Calculated properties

HSE06 ΔSCF gives an O atom (bonded to 2 Al at 1.74 to 1.76 Å with an angle of 112°; 3.4 Å from the defect's centre; 4.8 Å into the amorphous Al2O3 from the other interface) at an O vacancy (charge 0; 5.1 Å into the amorphous Al2O3 from the interface) in a stack of amorphous HfO2 on an amorphous Al2O3 substrate (remark: atoms' shifts narrowly missed their lab check; one small model of the interface) an O 1s BE shift vs. the same atom without the defect of -0.05 eV. r2SCAN on r2SCAN+rVV10 geometries gives the reaction Si-O + HBr → Si-Br + H-O of one molecule with one Si-O bond in amorphous Si40O70 (SiOₓ, x = 1.75) (at one 1.63 Å bond picked as typical, with the attacked Si bonded to 3 O and 1 Si, and the leaving O to 2 Si at an angle of 147° to the bond) (remark: not checked against measurements; the glass is a bond-switching model) a pre-reactive complex energy relative to the separated reactants (free molecule and empty glass) of 1.15 eV. HSE06-D3(BJ)//r2SCAN+rVV10 gives the reaction LaI3* → La vacancy + LaI3(g) at a top La atom (originally bonded to 8 Cl) on (10-10) surface of LaCl3 (1.96 nm² cell) (remark: not checked against measurements; a state may be metastable) an energy required for desorption of the etch product of 5.47 eV. optB88-vdW//rev-vdW-DF2 gives the dissociation of adsorbed Ni(CH2CHCH2)2 into adsorbed Ni(CH2CHCH2) and CH2CHCH2 on mixed Al/Ni-terminated NiAl(110) precovered with 12.8 aluminum atoms per nm² (0.94 nm² cell) (remark: the same calculation in rev-vdW-DF2 missed its lab check on clean surfaces' barriers; the surface itself rearranges; it binds differently on the clean surface; the top lies below the separated reactants or products) a ΔETS relative to the clean surface (gas-phase reference for both) of -1.16 eV. r2SCAN+rVV10 gives a C atom (in C4H10Al; bonded to 2 H, C and Al) of reacted AlEt3 (split into C4H10Al (on Ga and O) and C2H5 (on Ga)) on bare β-Ga2O3(010) (coverage 0.73 per nm²) (remark: the surface is metastable, as it has a lower form; other products may be lower) a bond distance R(C–H) of 1.10 Å, a bonded C–C distance of 1.54 Å, a bond distance R(C–Al) of 1.96 Å and a height z (z = 0 at the top heavy atom of the adsorbate-free surface) of 2.8 Å. hybrid DFT (HSE06) predicts that a Ga dangling bond (backed by three N) with the Ga replaced by Si, near the interface of SiO2 on the polar faces of Al0.25Ga0.75N (0.5 Å into the Al0.25Ga0.75N from interface 1, the metal face, (0001), of Al0.25Ga0.75N against SiO2) (remark: one site in one model; a nearby site is lower; a lower state of another sort isn't counted; this method missed its lab check) has an ε(+2/+1) − E_VBM, Al0.25Ga0.75N of 2.03 eV. r2SCAN ΔSCF on HSE06 geometries gives a Si atom (bonded to 1 H at 1.49 Å and 3 Si at 2.32 to 2.33 Å; bonded to the added H; 2.0 Å into the Si from the interface) at a Si vacancy with added H (charge -1; 3.0 Å into the Si from the interface) in a stack of SiO2/Si(001) (model 3) (remark: atoms' shifts narrowly missed their lab check; one small model of the interface; atoms move off their sites; the frozen core made Si's shifts 12% too large in test molecules) a Si 2p BE shift (zero at the mean line inside defect-free Si) of -0.49 eV. PBEsol + defect scattering theory predicts that a nitrogen–vacancy defect pair (N_i–v_Ca) in CaSi2 (calcium disilicide) in R-3m (in a hole beside the vacant site) (remark: not checked against measurements; less reliable, as a host atom has left its site; probably only metastable against splitting into two defects) has a Δρ0,avg/c in the dilute limit of 53.0 μΩ cm per at.%. PBEsol with a finer k-mesh on r2SCAN+rVV10 geometries predicts that (001)-oriented polar orthorhombic Hf0.5Zr0.5O2 (space group Pca2_1) between short-circuited (110)-oriented molybdenum electrodes (8 cation planes thick, ordered alloy, bcc Mo strained to fit the film, abrupt single-domain model, polarization counted from cubic fluorite, with V in place of all the outermost cations and 1/2 O added for each outermost cation at its top interface, at the top electrode) (remark: the same calculation in r2SCAN+rVV10 missed its lab check; sensitive to spin; includes any change in the interface's bonding) has an n-type SBH difference between polarization states (away from minus toward the electrode) of -0.10 eV. DFT (r2SCAN) gives a nitrogen–strontium defect pair (NO–SrHf) in baddeleyite-type hafnium(IV) oxide (charge +3, on the O site with 3 Hf at 2.04 to 2.14 Å) an atoms-in-molecules (AIM) charge of one oxygen atom 1.6 Å from the defect's center of -0.75 e, an atoms-in-molecules (AIM) charge of one oxygen atom 1.7 Å from the defect's center of -0.72 e, an atoms-in-molecules (AIM) charge of one hafnium atom 2.7 Å from the defect's center of 2.56 e, an average Bader charge of 2 O atoms 2.9 Å from the defect center (lower-valued of 2 types at that distance) of -1.33 e, a Bader charge on a single O atom at 2.9 Å from the defect centre, the higher of 2 distinct values there of -1.28 e and an atoms-in-molecules (AIM) charge of one oxygen atom 3.1 Å from the defect's center of -1.35 e. rev-vdW-DF2 gives atomic H adsorbed on Ru/Si-terminated CsCl-type RuSi(110) precovered with 14.4 F per nm² (0.97 nm² cell) (remark: the surface itself rearranges; the layer rearranges into a lower form than its reference; an adsorbed state may be short-lived; the layer has a lower arrangement that the search missed; the search may have missed a lower arrangement of the layer; may include a further rebuilding of the surface; the layer is metastable) a nearest-neighbour H_ads–Ru_surf distance of 1.70 Å. harmonic transition-state theory on optB88-vdW//rev-vdW-DF2 predicts that adsorbed Si3H8 → adsorbed SiH3SiH2SiH2 + adsorbed H on Co/Si-terminated CoSi(100) bearing 0.6 iPr-dad ligands per nm² (1.56 nm² cell, iPr-dad: 1,4-diisopropyl-1,4-diazabutadiene) (remark: the same calculation in rev-vdW-DF2 missed its lab check on clean surfaces' barriers; an adsorbate has partly split; an adsorbed state may be short-lived; it may split as it lands) has a log10 k_fwd (s⁻¹) at 200 °C of 11.2, a log10 k_fwd (s⁻¹) at 300 °C of 11.6 and a log10 k_fwd (s⁻¹) at 400 °C of 11.9. RPBE//r2SCAN+rVV10 predicts that the reaction H* + H* → H2(g) (recombinative desorption) at two bonded surface atoms (In-H and As-H) on otherwise clean InAs(110) surface (1.57 nm² cell) (remark: not checked against measurements) has an overall reaction energy, products separated of -0.37 eV, a surface reaction energy excluding product desorption of -0.32 eV and a desorption energy E_des (gaseous product) of -0.05 eV. DFT (r2SCAN) predicts that a Ga atom (bonded to 4 O; 3.80 Å from the defect) at interstitial H (charge -1; as a hydroxyl; nearest metals In at 2.4 Å, In at 2.5 Å, In at 2.5 Å, In at 2.9 Å and Ga at 3.2 Å) in amorphous InGaO_x (In/Ga = 2/1) (remark: such values missed their lab check; a learned potential made the glass; it may ionize in a larger cell; metals trap two of the electrons, and in HSE06 such forms are almost never as stable as charge +1; includes a lasting rearrangement of the glass) has a ⁷¹Ga C_Q of 4.2 MHz and a ηQ of 0.81. DFT (r2SCAN) predicts that an O atom (bonded to 2 Ga and 1 Zn; 3.06 Å from the defect) at interstitial H (charge +1; as a hydroxyl; nearest metals Ga at 2.3 Å, Zn at 2.6 Å, Zn at 2.6 Å, Ga at 3.0 Å and Zn at 3.3 Å) in amorphous GaZnO_x (Ga/Zn = 2/1) (remark: such values missed their lab check; a learned potential made the glass) has a ¹⁷O QCC (C_Q) of 4.82 MHz and a ηQ of 0.83. RPBE gives N diffusion in the Σ9 symmetric tilt grain boundary of fcc Ir with (221) boundary plane and [1-10] tilt axis (remark: the same calculation in r2SCAN missed its lab check) a N_i migration barrier, [1-10] direction of 0.61 eV and a N_i migration barrier, [11-4] direction of 1.68 eV.